{"formula": "IrAl2", "sg": "#157", "case": "point defect Zn_Al (13-fold site), 1 in 36", "xc": "HSE", "density of states within about 0.4 eV of the Fermi level [states/eV per atom]": 0.207}
{"formula": "TiCoSi", "sg": "#189", "case": "point defect Mg_Ti, 16.7% Mg", "xc": "LDA", "density of states within about 0.4 eV of the Fermi level [states/eV per atom]": 0.694}
{"formula": "SrPtGa3", "sg": "I4mm", "case": "Zn substituting for Pt, 1 in 5", "xc": "r²SCAN", "density of states within about 0.4 eV of the Fermi level [states/eV per atom]": 0.383}
{"formula": "Sc2Pd2Pb", "sg": "#127", "xc": "vdW-DF-C09", "density of states within about 0.4 eV of the Fermi level [states/eV per atom]": 0.560}
{"formula": "Au6CuInSn8", "sg": "#164", "case": "point defect Bi_Sn (site 2 of 4), 1 in 24", "xc": "r2SCAN+SOC", "remark": "doubtful", "density of states within about 0.4 eV of the Fermi level [states/eV per atom]": 0.341}
{"formula": "Sr2CaIr", "sg": "#62", "case": "point defect Co_Ir, 1 in 8", "xc": "HSE", "density of states within about 0.4 eV of the Fermi level [states/eV per atom]": 0.454}
{"formula": "Ba2Sr3In5Sn", "sg": "P-6m2", "xc": "HSE", "density of states within about 0.4 eV of the Fermi level [states/eV per atom]": 0.311}
{"formula": "ScZrIrAg", "sg": "#216", "case": "point defect V_Zr×, 32-atom cell", "xc": "r²SCAN", "density of states within about 0.4 eV of the Fermi level [states/eV per atom]": 0.691}
{"formula": "HfNi2Si2", "sg": "I4/mmm", "case": "Sn substituting for Si, 1 in 10", "xc": "HSE", "density of states within about 0.4 eV of the Fermi level [states/eV per atom]": 0.362}
{"formula": "RuCuAl2", "sg": "Fm-3m", "case": "Cd substituting for Al, 1 in 16", "xc": "r²SCAN", "density of states within about 0.4 eV of the Fermi level [states/eV per atom]": 0.407}
{"formula": "Ca2Cu4GeAs3", "sg": "#115", "xc": "BEEF-vdW", "density of states within about 0.4 eV of the Fermi level [states/eV per atom]": 0.291}
{"formula": "TaMoAs4", "sg": "#8", "case": "point defect Zr_Ta, 1 in 6", "xc": "GGA-PBEsol", "density of states within about 0.4 eV of the Fermi level [states/eV per atom]": 0.400}
{"formula": "Rb2NaHgF6", "sg": "#87", "case": "point defect Cs_Rb, 10% Cs", "xc": "GGA-PBEsol", "remark": "doubtful: the average over energy may be far from the value at the Fermi level itself, and can even change the other way", "density of states within about 0.4 eV of the Fermi level [states/eV per atom]": 0.506}
{"formula": "Mg2Sc3Ag", "sg": "#123", "case": "point defect Li_Ag, 11.1% Li", "xc": "r²SCAN", "density of states within about 0.4 eV of the Fermi level [states/eV per atom]": 0.943}
{"formula": "Ti4V2C3N3", "sg": "P3m1", "xc": "GGA-PBEsol", "density of states within about 0.4 eV of the Fermi level [states/eV per atom]": 0.427, "shear modulus (Hill average) [GPa]": 208.1, "Young's modulus (Hill average) [GPa]": 507.5, "elastic constant C11 [GPa]": 567.1, "elastic constant C12 [GPa]": 152.6, "elastic constant C13 [GPa]": 181.3}
{"formula": "Au2In2BiSb", "sg": "#115", "xc": "LAK", "density of states within about 0.4 eV of the Fermi level [states/eV per atom]": 0.325}
{"formula": "VMoCu10", "sg": "C2/m", "xc": "LDA", "density of states within about 0.4 eV of the Fermi level [states/eV per atom]": 0.828, "spin polarisation near the Fermi level [%]": 12.74, "largest spin moment on one atom [μB]": 1.591}
{"formula": "La8Ru3Pt2", "sg": "#2", "case": "point defect V_Ru× (6-fold site), 26-atom cell", "xc": "GGA-PBEsol", "density of states within about 0.4 eV of the Fermi level [states/eV per atom]": 0.818}
{"formula": "CsCl-type RuSi", "sg": "Pm-3m", "case": "Pt substituting for Si, 1 in 16", "xc": "rMS-RPBEl", "density of states within about 0.4 eV of the Fermi level [states/eV per atom]": 0.235}
{"formula": "NbWMn4", "sg": "#216", "case": "point defect W_Mn×, 24-atom cell", "xc": "GGA-PBEsol", "density of states within about 0.4 eV of the Fermi level [states/eV per atom]": 1.364, "net spin moment of the cell [μB]": 0.000, "largest spin moment on one atom [μB]": 0.000}
{"formula": "SrLaRh2N2", "sg": "P-4m2", "case": "neutral N interstitial, 24-atom cell", "xc": "vdW-DF-cx", "density of states within about 0.4 eV of the Fermi level [states/eV per atom]": 0.468}
{"formula": "Ta3Mo2", "sg": "#139", "xc": "OFR2", "density of states within about 0.4 eV of the Fermi level [states/eV per atom]": 0.903}
{"formula": "Nb2C", "sg": "P-3m1", "xc": "r²SCAN", "density of states within about 0.4 eV of the Fermi level [states/eV per atom]": 0.397}
{"formula": "Co2PtNi", "sg": "#123", "xc": "MVS", "density of states within about 0.4 eV of the Fermi level [states/eV per atom]": 0.943, "spin polarisation near the Fermi level [%]": -76.64, "largest spin moment on one atom [μB]": 2.032}